First-principles data

The (001) surface of KIr4Al3Ge [P4/nmm] was studied in r2SCAN+rVV10, where its electron work function equals 2.17 eV. A (101) slab of Sc4ZrN4 [C2/m, monoclinic] was studied in r²SCAN, where its electron work function equals 2.31 eV.